First-principles data

With hybrid DFT (HSE06), we obtain for Ga5N4P (Imm2) (remark: without LO-TO splitting) a highest-frequency Γ mode without LO–TO splitting of 683 cm^-1.
Calculations on SnMoS4 (R3m) with r2SCAN+D3(BJ) (remark: without LO-TO splitting) yield a highest-frequency Γ mode without LO–TO splitting of 436 cm^-1.